Relaxed structures from a DFT study of these cases:
- O on C's site with added H near the interface of nitrided SiO2 on the polar faces of 4H-SiC
- O on C's site near the interface of nitrided SiO2 on the polar faces of 4H-SiC

They can include metastable forms and reference structures, such as a clean host or a free molecule. Learned potentials proposed many of the starting structures, and made any amorphous part.

A periodic cell (C82H4N13O63Si122, charge +2, net moment 1 μB), relaxed in r2SCAN:
284
Lattice="11.0972 0 0 -0.4268 11.089 0 -0.4669 -0.38 26.8402" pbc="T T T"
C 7.99 0.713 0.544
C 2.029 2.072 0.718
C 3.289 7.3 0.703
C 0.21 7.965 0.699
C 10.132 2.953 0.799
C 6.346 6.527 0.762
N 5.01 1.392 0.927
C 1.219 5.073 0.869
N 8.38 8.8 0.892
N 5.41 9.579 0.869
N 2.454 10.264 0.948
N 10.547 10.985 0.903
N 7.1 3.622 0.977
N 4.198 4.298 0.979
N 9.256 5.84 1.014
Si 7.108 10.021 1.248
Si 9.732 1.15 1.303
Si 6.686 1.916 1.345
Si 5.032 7.865 1.276
Si 1.998 8.565 1.332
Si 10.05 9.304 1.296
Si 1.581 0.339 1.357
Si 3.761 2.602 1.357
Si 0.767 3.346 1.423
Si 8.782 4.15 1.429
Si 5.847 4.79 1.437
Si 2.949 5.527 1.427
Si 8.054 7.091 1.402
Si 4.144 10.772 1.356
Si -0.152 6.264 1.469
C 9.689 1.149 3.215
C 6.716 1.871 3.244
C 5 7.785 3.2
C 1.999 8.511 3.235
C 10.131 9.254 3.216
C 7.135 10.042 3.186
C 1.583 0.393 3.253
C 3.719 2.606 3.262
C 0.751 3.349 3.296
C 8.838 4.103 3.303
C 5.862 4.84 3.309
C 2.888 5.576 3.301
C -0.113 6.301 3.324
C 7.986 7.071 3.284
C 4.149 10.748 3.25
Si 8.843 10.503 3.837
Si 6.285 0.155 3.868
Si 3.294 0.884 3.882
Si 0.305 1.62 3.877
Si 8.413 2.368 3.882
Si 5.432 3.102 3.894
Si 2.459 3.841 3.909
Si 10.553 4.575 3.919
Si 7.563 5.341 3.918
Si 4.59 6.075 3.901
Si 1.598 6.799 3.902
Si 9.697 7.552 3.9
Si 6.705 8.311 3.852
Si 3.719 9.02 3.853
Si 0.728 9.754 3.865
C 6.289 0.155 5.777
C 3.3 0.889 5.785
C 0.307 1.624 5.778
C 8.421 2.368 5.785
C 5.44 3.106 5.793
C 2.455 3.847 5.804
C 10.557 4.584 5.809
C 7.565 5.337 5.808
C 4.587 6.074 5.8
C 1.597 6.804 5.803
C 9.697 7.551 5.796
C 6.703 8.296 5.772
C 3.724 9.018 5.769
C 0.736 9.752 5.772
C 8.844 10.498 5.753
Si 1.59 0.39 6.378
Si 9.697 1.128 6.382
Si 6.718 1.876 6.405
Si 3.736 2.614 6.403
Si 0.743 3.349 6.401
Si 8.842 4.098 6.4
Si 5.86 4.833 6.414
Si 2.883 5.575 6.408
Si -0.118 6.318 6.402
Si 7.987 7.063 6.404
Si 5.002 7.796 6.404
Si 2.021 8.529 6.396
Si 10.124 9.275 6.389
Si 7.138 10.014 6.389
Si 4.156 10.746 6.387
C 1.594 0.389 8.271
C 9.7 1.126 8.277
C 6.723 1.881 8.31
C 3.743 2.618 8.299
C 0.744 3.352 8.299
C 8.841 4.104 8.288
C 5.858 4.83 8.32
C 2.883 5.573 8.308
C -0.119 6.327 8.3
C 7.99 7.058 8.31
C 4.999 7.787 8.314
C 2.024 8.533 8.309
C 10.126 9.281 8.295
C 7.139 10.009 8.296
C 4.162 10.747 8.293
Si -0.108 -0.085 8.908
Si 7.997 0.642 8.921
Si 5.017 1.383 8.921
Si 2.041 2.102 8.883
Si 10.106 2.857 8.871
Si 7.15 3.609 8.94
Si 4.154 4.34 8.948
Si 1.17 5.1 8.892
Si 9.274 5.821 8.921
Si 6.283 6.554 8.93
Si 3.293 7.288 8.936
Si 0.306 8.056 8.906
Si 8.42 8.785 8.919
Si 5.434 9.508 8.922
Si 2.454 10.269 8.897
C 10.1 2.851 10.74
C -0.097 -0.077 10.826
C 8 0.64 10.83
C 5.021 1.378 10.83
C 2.05 2.09 10.765
C 1.158 5.106 10.781
C 9.283 5.824 10.842
C 6.283 6.546 10.834
C 0.308 8.073 10.834
C 8.423 8.787 10.826
C 5.427 9.486 10.834
C 2.46 10.272 10.813
C 7.167 3.617 10.86
C 4.147 4.341 10.879
C 3.269 7.279 10.896
Si 0.729 3.34 11.204
Si 2.017 8.57 11.343
Si 9.714 1.152 11.425
Si 6.726 1.886 11.441
Si 3.728 2.596 11.449
Si -0.111 6.325 11.419
Si 7.99 7.058 11.429
Si 10.114 9.311 11.442
Si 7.13 10.005 11.44
Si 4.176 10.741 11.431
Si 1.606 0.401 11.451
Si 8.905 4.089 11.466
Si 5.872 4.829 11.486
Si 2.824 5.529 11.519
Si 5.002 7.748 11.459
C 0.753 3.246 12.95
H 0.668 7.477 13.194
O 2.058 8.792 13.163
C 9.73 1.159 13.334
C 6.713 1.885 13.317
C -0.04 6.647 13.305
C 7.976 7.06 13.304
C 7.111 9.996 13.336
C 4.165 10.685 13.347
C 3.743 2.541 13.363
C 8.967 4.078 13.44
C 5.897 4.827 13.406
C 4.93 7.688 13.371
C 10.111 9.351 13.368
C 1.641 0.351 13.463
C 2.787 5.41 13.492
Si 0.385 1.685 13.892
Si 2.275 3.556 13.916
Si 3.721 8.974 13.856
Si 8.789 10.567 13.945
Si 6.284 0.158 13.956
Si 3.375 0.841 14.012
Si 8.423 2.353 13.952
Si 5.452 3.115 14.01
Si 7.651 5.338 13.956
Si 9.611 7.66 13.961
Si 6.668 8.26 13.966
Si 4.525 5.935 14.094
Si 0.692 9.767 14.051
Si -0.314 4.061 14.188
Si 1.267 5.92 14.415
C 0.83 2.917 15.312
H 6.644 8.252 15.446
O 3.344 8.672 15.385
O 3.655 0.918 15.633
O 8.409 2.179 15.586
O 7.844 5.471 15.573
O 8.556 10.729 15.578
N 6.31 0.402 15.693
O 4.537 5.679 15.729
N 9.457 7.749 15.674
N 0.755 9.216 15.699
N 5.369 3.095 15.764
N 1.529 6.523 15.993
Si 7.931 0.742 16.22
Si 5.063 1.452 16.314
Si 2.079 8.192 16.266
H 0.851 2.815 16.395
Si 8.878 6.326 16.472
Si -0.633 8.72 16.688
Si 5 4.484 16.77
O 10.206 5.379 16.777
Si 0.465 6.128 17.327
O -0.018 7.63 17.728
O 7.911 0.855 17.788
O 3.885 3.903 17.83
O 6.098 5.165 17.754
O 8.131 6.841 17.772
O 2.587 8.288 17.765
O 9.889 9.751 17.766
O 4.901 1.504 17.918
Si 6.805 6.37 18.578
O 1.046 5.553 18.715
O 5.849 7.667 18.716
Si 3.964 2.56 18.763
O 0.17 0.723 18.918
O 2.482 1.94 18.906
O 1.919 10.358 19.147
Si 9.99 10.457 19.231
Si 7.586 0.331 19.284
Si 2.395 8.818 19.288
O 5.938 10.349 19.286
Si 1.678 0.707 19.533
Si 5.448 8.859 19.75
O 8.494 10.651 19.721
O 7.394 5.848 19.974
O 3.851 8.831 19.965
Si 0.621 6.354 20.114
O 1.381 7.805 20.052
O 7.435 1.675 20.151
O 4.571 2.771 20.226
O 10.083 6.239 20.156
O -0.391 9.794 20.56
O 8.887 3.881 20.823
Si 8.758 5.508 20.785
O 6.144 8.491 21.146
O 1.517 0.768 21.151
Si 7.896 2.695 21.337
O 1.156 5.652 21.455
Si 5.093 2.61 21.752
Si 0.216 10.647 21.835
O 6.517 3.38 21.861
O 7.589 10.434 22.148
O 5.415 1.074 22.171
O 8.56 6.072 22.268
O 8.628 1.851 22.51
Si 6.589 9.221 22.505
O 10.521 0.088 22.727
O 3.959 3.142 22.753
O 1.226 9.869 22.832
Si 8.962 0.338 22.995
Si 1.278 5.789 23.059
O 5.315 9.819 23.288
O 7.339 8.155 23.409
Si 7.712 6.603 23.516
O 2.348 6.926 23.464
Si 5.262 0.243 23.555
O 1.808 4.378 23.605
O 6.378 5.702 23.678
O -0.118 6.159 23.764
O 3.696 0.216 23.869
Si 3.175 3.665 24.059
Si 2.017 10.348 24.177
O 8.616 0.016 24.56
O 4.589 7.323 24.724
O 6.127 0.884 24.789
O 4.19 4.68 24.802
Si 5.286 5.861 24.846
O 8.61 6.56 24.84
Si 2.992 7.53 24.809
O 2.567 9.062 24.96
O 1.485 0.13 25.136
O 2.659 2.519 25.076
Si 10.101 6.07 25.119
O -0.053 2.177 25.208
O 8.269 2.373 25.349
Si 7.598 0.874 25.506
O 9.966 4.484 25.47
Si 1.419 1.656 25.681
Si 9.732 2.923 25.817
O 2.519 6.701 26.132
O -0.296 7.161 26.135
O 6.134 5.858 26.218
H 0.796 4.701 26.618

A periodic cell (C82H4N13O63Si122, charge +2, net moment 1 μB), relaxed in r2SCAN:
284
Lattice="11.0972 0 0 -0.4268 11.089 0 -0.4669 -0.38 26.8402" pbc="T T T"
C 7.986 0.713 0.533
C 2.023 2.072 0.71
C 3.275 7.285 0.678
C 0.214 7.951 0.681
C 10.126 2.952 0.79
C 6.332 6.523 0.752
N 5.005 1.391 0.92
C 1.211 5.067 0.86
N 8.382 8.799 0.889
N 5.406 9.582 0.864
N 2.452 10.268 0.943
N 10.543 10.983 0.898
N 7.093 3.622 0.968
N 4.189 4.294 0.972
N 9.247 5.84 1.009
Si 7.107 10.027 1.24
Si 9.723 1.151 1.294
Si 6.682 1.914 1.337
Si 5.031 7.88 1.279
Si 1.996 8.586 1.336
Si 10.046 9.312 1.295
Si 1.576 0.344 1.351
Si 3.754 2.598 1.352
Si 0.76 3.34 1.417
Si 8.774 4.146 1.422
Si 5.837 4.783 1.434
Si 2.939 5.512 1.426
Si 8.052 7.093 1.403
Si 4.143 10.778 1.354
Si -0.159 6.253 1.467
C 1.581 0.39 3.245
C 9.687 1.143 3.204
C 6.714 1.868 3.233
C 4.992 7.782 3.19
C 1.999 8.505 3.222
C 10.132 9.246 3.208
C 7.133 10.038 3.177
C 4.147 10.746 3.244
C 3.715 2.602 3.253
C 0.747 3.346 3.287
C 8.833 4.099 3.293
C 5.856 4.838 3.3
C 2.882 5.572 3.293
C -0.118 6.297 3.317
C 7.979 7.067 3.279
Si 8.838 10.503 3.838
Si 6.282 0.155 3.867
Si 3.29 0.884 3.883
Si 0.299 1.62 3.875
Si 8.408 2.366 3.88
Si 5.428 3.099 3.891
Si 2.454 3.837 3.908
Si 10.548 4.57 3.918
Si 7.557 5.337 3.917
Si 4.583 6.071 3.901
Si 1.592 6.794 3.905
Si 9.692 7.548 3.904
Si 6.702 8.312 3.857
Si 3.716 9.025 3.862
Si 0.723 9.757 3.869
C 8.844 10.486 5.747
C 6.288 0.148 5.768
C 3.297 0.884 5.777
C 0.304 1.619 5.766
C 8.42 2.361 5.775
C 5.439 3.101 5.781
C 2.452 3.844 5.794
C 10.554 4.58 5.8
C 7.562 5.332 5.798
C 4.583 6.071 5.79
C 1.592 6.801 5.797
C 9.693 7.545 5.791
C 6.698 8.29 5.767
C 3.717 9.014 5.767
C 0.733 9.744 5.767
Si 1.587 0.386 6.379
Si 9.697 1.119 6.384
Si 6.717 1.868 6.404
Si 3.736 2.61 6.402
Si 0.742 3.345 6.402
Si 8.84 4.093 6.402
Si 5.858 4.829 6.414
Si 2.882 5.571 6.413
Si -0.121 6.311 6.41
Si 7.984 7.053 6.414
Si 4.998 7.789 6.413
Si 2.015 8.521 6.413
Si 10.125 9.263 6.406
Si 7.136 10.005 6.396
Si 4.155 10.741 6.392
C 1.587 0.383 8.256
C 9.698 1.111 8.265
C 6.719 1.872 8.295
C 3.741 2.615 8.282
C 0.741 3.348 8.285
C 8.836 4.1 8.277
C 5.853 4.828 8.305
C 2.882 5.574 8.299
C -0.123 6.321 8.294
C 7.989 7.05 8.309
C 4.996 7.784 8.311
C 2.016 8.529 8.318
C 10.13 9.266 8.306
C 7.138 10.001 8.292
C 4.16 10.743 8.284
Si -0.107 -0.097 8.923
Si 7.995 0.635 8.925
Si 5.013 1.38 8.921
Si 2.042 2.093 8.874
Si 10.099 2.844 8.861
Si 7.14 3.601 8.929
Si 4.152 4.337 8.946
Si 1.171 5.101 8.896
Si 9.279 5.812 8.937
Si 6.282 6.549 8.937
Si 8.42 8.775 8.934
Si 5.432 9.504 8.93
Si 2.449 10.272 8.902
Si 3.291 7.289 8.954
Si 0.305 8.031 8.95
C 2.053 2.08 10.738
C 10.088 2.835 10.711
C -0.098 -0.096 10.835
C 7.997 0.633 10.823
C 5.012 1.381 10.816
C 7.146 3.605 10.823
C 1.17 5.103 10.762
C 9.293 5.809 10.846
C 6.283 6.545 10.832
C 8.426 8.776 10.831
C 5.425 9.489 10.832
C 2.452 10.29 10.791
C 4.148 4.339 10.857
C 3.268 7.291 10.898
C 0.311 8.031 10.896
Si 0.731 3.33 11.151
Si 9.713 1.142 11.433
Si 6.715 1.88 11.436
Si 8.87 4.065 11.438
Si 7.998 7.045 11.442
Si 2.014 8.595 11.369
Si 7.132 9.999 11.449
Si 4.168 10.75 11.433
Si 1.597 0.415 11.48
Si 3.716 2.6 11.452
Si 5.868 4.822 11.477
Si 2.834 5.53 11.52
Si -0.094 6.267 11.522
Si 4.999 7.753 11.472
Si 10.121 9.284 11.473
C 0.728 3.287 12.875
O 2.084 9.019 13.081
C 9.727 1.144 13.332
C 6.694 1.877 13.304
C 7.996 7.042 13.307
C 7.122 9.989 13.337
C 4.173 10.722 13.338
C 3.708 2.563 13.357
C 8.889 4.025 13.357
C 5.901 4.82 13.386
C 4.928 7.705 13.38
C 10.147 9.271 13.383
C 1.597 0.42 13.508
C 2.838 5.379 13.451
C -0.13 6.189 13.482
Si 6.286 0.165 13.95
Si 0.343 1.813 13.908
Si 8.406 2.336 13.93
Si 2.226 3.636 13.88
Si -0.402 4.32 13.899
Si 7.65 5.31 13.933
Si 3.738 9.029 13.878
Si 3.355 0.872 14.015
Si 5.43 3.114 13.996
Si 9.687 7.535 13.987
Si 6.69 8.25 13.971
Si 8.814 10.53 13.955
Si 4.543 5.926 14.066
Si 0.705 9.785 14.062
H 1.995 7.639 14.211
Si 1.522 6.323 14.354
C 0.732 3.26 15.2
O 3.391 8.812 15.433
O 7.897 5.423 15.549
H 6.667 8.242 15.45
O 3.655 0.94 15.632
O 8.403 2.172 15.565
O 8.562 10.716 15.582
N 6.313 0.401 15.688
O 4.565 5.685 15.705
N 9.49 7.705 15.689
N 0.776 9.197 15.709
N 5.372 3.098 15.75
N 1.616 6.454 16.081
Si 7.937 0.739 16.207
Si 5.069 1.457 16.305
H 0.721 3.228 16.289
Si 2.124 8.166 16.252
Si 8.917 6.275 16.476
Si -0.594 8.672 16.698
Si 4.999 4.486 16.751
O 10.235 5.346 16.816
Si 0.51 6.08 17.342
O 0.014 7.589 17.748
O 7.921 0.858 17.779
O 3.883 3.906 17.814
O 6.094 5.154 17.751
O 8.141 6.8 17.759
O 2.619 8.303 17.765
O 9.899 9.702 17.771
O 4.914 1.514 17.913
Si 6.814 6.356 18.563
Si 3.967 2.567 18.747
O 5.87 7.664 18.705
O 1.053 5.516 18.759
O 0.187 0.696 18.904
O 2.493 1.937 18.913
O 1.944 10.353 19.178
Si 10.002 10.434 19.215
Si 7.602 0.331 19.269
Si 2.419 8.809 19.282
O 5.956 10.346 19.287
Si 1.69 0.699 19.527
Si 5.465 8.852 19.736
O 8.511 10.658 19.717
O 7.394 5.846 19.974
O 3.873 8.82 19.975
O 7.445 1.671 20.149
Si 0.628 6.357 20.112
O 1.407 7.799 20.064
O 4.575 2.79 20.216
O 10.087 6.258 20.179
O -0.39 9.779 20.56
O 8.894 3.887 20.829
Si 8.762 5.516 20.779
O 1.509 0.769 21.149
O 6.166 8.481 21.136
Si 7.906 2.695 21.328
O 1.156 5.65 21.462
Si 5.097 2.616 21.734
Si 0.217 10.641 21.82
O 6.525 3.373 21.865
O 7.588 10.439 22.148
O 5.4 1.076 22.158
O 8.56 6.072 22.272
O 8.638 1.854 22.509
Si 6.591 9.222 22.49
O 10.528 0.077 22.73
O 3.972 3.152 22.754
O 1.227 9.866 22.83
Si 8.971 0.34 22.984
Si 1.284 5.788 23.052
O 5.309 9.816 23.271
O 7.332 8.165 23.417
Si 5.259 0.24 23.536
Si 7.713 6.615 23.508
O 2.358 6.924 23.463
O 1.812 4.384 23.62
O 6.38 5.711 23.684
O -0.104 6.169 23.772
O 3.698 0.211 23.879
Si 3.182 3.666 24.054
Si 2.011 10.351 24.168
O 8.627 0.023 24.557
O 6.127 0.88 24.775
O 4.189 4.685 24.812
Si 5.286 5.862 24.843
O 8.613 6.575 24.841
O 4.585 7.327 24.756
Si 2.991 7.543 24.797
O 2.55 9.063 24.97
O 1.482 0.132 25.134
O 2.664 2.52 25.076
Si 10.098 6.069 25.105
O -0.052 2.186 25.203
O 8.261 2.38 25.345
Si 7.596 0.875 25.486
O 9.961 4.49 25.472
Si 1.419 1.659 25.669
Si 9.727 2.924 25.807
O 2.512 6.703 26.134
O -0.291 7.176 26.131
O 6.135 5.865 26.221
H 0.789 4.692 26.609

A periodic cell (C82H4N13O63Si122, charge +3), relaxed in r2SCAN:
284
Lattice="11.0972 0 0 -0.4268 11.089 0 -0.4669 -0.38 26.8402" pbc="T T T"
C 7.968 0.691 0.547
C 2.011 2.049 0.706
C 3.269 7.282 0.702
C 0.189 7.94 0.693
C 10.113 2.927 0.792
C 6.331 6.504 0.755
N 4.991 1.367 0.922
C 1.201 5.049 0.86
N 8.362 8.775 0.887
N 5.392 9.555 0.864
N 2.436 10.238 0.94
N 10.528 10.96 0.896
N 7.082 3.596 0.972
N 4.181 4.274 0.972
N 9.239 5.814 1.01
Si 7.09 9.996 1.239
Si 1.562 0.314 1.343
Si 9.714 1.125 1.294
Si 6.666 1.891 1.341
Si 3.742 2.578 1.345
Si 5.016 7.841 1.265
Si 1.978 8.541 1.329
Si 10.032 9.279 1.287
Si 4.126 10.747 1.345
Si 0.749 3.321 1.411
Si 8.764 4.124 1.419
Si 5.83 4.766 1.426
Si 2.932 5.504 1.416
Si 8.038 7.066 1.395
Si -0.17 6.239 1.46
C 1.567 0.367 3.244
C 9.673 1.121 3.209
C 6.699 1.845 3.24
C 4.984 7.758 3.193
C 1.98 8.486 3.232
C 10.115 9.227 3.211
C 7.119 10.014 3.18
C 4.132 10.721 3.243
C 3.701 2.58 3.254
C 0.735 3.322 3.288
C 8.822 4.075 3.296
C 5.845 4.815 3.302
C 2.872 5.55 3.293
C -0.128 6.273 3.318
C 7.972 7.044 3.279
Si 6.689 8.283 3.84
Si 3.702 8.992 3.841
Si 8.828 10.475 3.827
Si 6.268 0.127 3.855
Si 3.277 0.858 3.869
Si 0.289 1.593 3.865
Si 8.398 2.34 3.87
Si 5.415 3.076 3.882
Si 2.443 3.816 3.897
Si 10.538 4.548 3.908
Si 7.547 5.314 3.906
Si 4.573 6.048 3.89
Si 1.582 6.772 3.893
Si 9.682 7.524 3.891
Si 0.712 9.729 3.856
C 8.832 10.466 5.748
C 6.274 0.125 5.769
C 3.286 0.862 5.778
C 0.294 1.596 5.772
C 8.407 2.337 5.776
C 5.424 3.078 5.785
C 2.44 3.82 5.798
C 10.543 4.554 5.803
C 7.551 5.306 5.801
C 4.571 6.045 5.795
C 1.582 6.774 5.798
C 9.685 7.518 5.792
C 6.688 8.265 5.762
C 3.708 8.989 5.763
C 0.722 9.725 5.768
Si 1.578 0.362 6.365
Si 9.684 1.098 6.366
Si 6.703 1.847 6.384
Si 3.722 2.587 6.39
Si 0.729 3.322 6.388
Si 8.828 4.066 6.385
Si 5.846 4.805 6.4
Si 2.867 5.546 6.401
Si -0.13 6.285 6.396
Si 7.973 7.032 6.389
Si 4.988 7.767 6.389
Si 2.005 8.499 6.383
Si 10.113 9.241 6.378
Si 7.124 9.982 6.37
Si 4.141 10.717 6.371
C 1.585 0.36 8.269
C 9.687 1.094 8.269
C 6.708 1.851 8.294
C 3.73 2.592 8.295
C 0.733 3.321 8.295
C 8.83 4.07 8.279
C 5.847 4.8 8.312
C 2.867 5.544 8.313
C -0.128 6.287 8.304
C 7.978 7.026 8.299
C 4.987 7.757 8.304
C 2.007 8.5 8.305
C 10.118 9.239 8.292
C 7.127 9.974 8.281
C 4.148 10.716 8.285
Si -0.12 -0.125 8.878
Si 7.978 0.608 8.887
Si 5.005 1.353 8.9
Si 2.029 2.078 8.867
Si 10.099 2.827 8.854
Si 7.138 3.577 8.917
Si 4.145 4.316 8.938
Si 1.158 5.06 8.902
Si 9.26 5.787 8.907
Si 6.272 6.526 8.913
Si 3.282 7.265 8.922
Si 0.297 8.009 8.91
Si 8.408 8.751 8.902
Si 5.423 9.478 8.901
Si 2.442 10.229 8.88
C 10.096 2.814 10.738
C -0.109 -0.122 10.802
C 7.97 0.6 10.802
C 5.012 1.349 10.812
C 2.045 2.065 10.767
C 7.159 3.58 10.843
C 1.149 5.054 10.819
C 9.265 5.786 10.82
C 6.274 6.522 10.827
C 8.414 8.753 10.813
C 5.418 9.463 10.818
C 2.453 10.223 10.811
C 4.142 4.326 10.879
C 3.265 7.268 10.878
C 0.3 8.013 10.862
Si 0.719 3.286 11.233
Si 9.675 1.1 11.339
Si 1.607 0.357 11.372
Si 6.714 1.856 11.427
Si 3.738 2.574 11.425
Si 8.889 4.058 11.447
Si 7.985 7.026 11.416
Si 4.996 7.736 11.433
Si 1.998 8.521 11.367
Si 10.108 9.257 11.427
Si 7.119 9.966 11.422
Si 4.169 10.715 11.415
Si 5.881 4.801 11.459
Si 2.825 5.545 11.514
Si -0.142 6.27 11.451
C 0.738 3.196 13.063
O 2.041 8.741 13.192
C 9.676 1.079 13.274
C 6.725 1.859 13.309
C 3.761 2.525 13.336
C 7.979 7.035 13.292
C 10.128 9.269 13.342
C 7.1 9.962 13.322
C 4.155 10.674 13.326
C 8.991 4.045 13.413
C 5.967 4.791 13.418
C 2.907 5.437 13.436
C -0.179 6.282 13.366
C 4.943 7.694 13.369
C 1.629 0.315 13.451
Si 0.294 1.534 13.529
H 0.788 6.708 13.643
Si 2.364 3.634 13.822
Si 6.278 0.138 13.95
Si 8.44 2.348 13.935
Si 7.716 5.309 13.945
Si 4.615 5.922 13.906
Si 9.647 7.562 13.942
Si 3.71 8.974 13.867
Si 8.778 10.478 13.932
Si 3.372 0.838 13.991
Si 5.47 3.082 14
Si -0.251 4.495 13.963
Si 6.688 8.234 13.96
Si 0.691 9.699 14.024
C 1.38 4.154 15.348
Si 2.408 5.629 15.278
H 6.654 8.218 15.441
O 3.38 8.819 15.427
O 3.632 0.921 15.614
O 8.438 2.142 15.562
O 7.971 5.441 15.556
N 9.492 7.771 15.648
O 8.537 10.703 15.552
N 6.294 0.398 15.688
O 4.178 5.544 15.657
N 0.731 9.323 15.705
N 5.352 3.084 15.762
Si 7.924 0.722 16.215
H 1.157 3.564 16.235
Si 5.038 1.428 16.323
N 1.778 6.795 16.28
Si 2.114 8.492 16.388
Si 8.969 6.341 16.46
Si 10.439 8.785 16.679
Si 4.964 4.432 16.779
O 10.338 5.478 16.779
Si 0.542 6.27 17.399
O 6.049 5.32 17.555
O 8.178 6.849 17.734
O 9.795 9.794 17.747
O 7.883 0.855 17.78
O -0.018 7.75 17.759
O 4.844 1.495 17.923
O 3.906 3.91 17.884
O 2.531 8.874 17.855
Si 6.837 6.4 18.512
O 5.925 7.716 18.69
O 0.34 0.654 18.815
Si 3.99 2.569 18.84
O 1.073 5.648 18.777
O 2.492 2.055 19.088
Si 10.035 10.498 19.204
Si 7.621 0.392 19.317
O 6.012 10.362 19.358
Si 2.454 8.985 19.476
Si 1.685 0.821 19.716
O 2.141 10.55 19.698
O 9.013 -0.257 19.757
Si 5.527 8.857 19.783
O 7.406 5.755 19.861
O 3.942 8.756 20.019
O 7.45 1.759 20.144
O 1.417 7.888 20.077
O 4.698 2.82 20.242
O 10.083 6.313 20.171
Si 0.626 6.447 20.162
O -0.371 9.822 20.535
Si 8.756 5.546 20.767
O 8.935 3.927 20.883
O 6.227 8.431 21.16
O 1.218 0.969 21.265
Si 7.952 2.722 21.372
O 1.157 5.709 21.473
Si 5.156 2.639 21.794
O 6.583 3.392 21.946
Si 0.15 10.667 21.861
O 7.512 10.462 22.135
O 5.445 1.091 22.175
O 8.471 6.185 22.201
O 8.703 1.828 22.495
Si 6.564 9.218 22.524
O 10.45 -0.104 22.827
O 3.986 3.158 22.76
O 1.262 9.915 22.765
Si 8.921 0.303 23.014
Si 1.271 5.797 23.078
O 5.248 9.807 23.243
Si 5.244 0.242 23.543
Si 7.671 6.64 23.51
O 2.333 6.936 23.484
O 7.31 8.204 23.489
O 1.809 4.375 23.582
O 6.335 5.74 23.658
O 3.677 0.258 23.84
O -0.14 6.137 23.762
Si 3.171 3.668 24.057
Si 2.013 10.37 24.141
O 8.551 -0.017 24.569
O 6.089 0.861 24.8
O 4.167 4.692 24.813
O 8.585 6.524 24.814
O 4.572 7.337 24.77
Si 2.976 7.552 24.821
Si 5.266 5.871 24.851
O 2.566 9.09 24.932
O 1.469 0.13 25.106
O 2.64 2.524 25.071
Si 10.073 6.046 25.113
O -0.074 2.161 25.196
O 8.243 2.349 25.344
Si 7.558 0.856 25.516
O 9.941 4.462 25.469
Si 1.402 1.65 25.663
Si 9.707 2.899 25.808
O 2.473 6.725 26.134
O -0.331 7.138 26.131
O 6.131 5.838 26.212
H 0.775 4.678 26.609
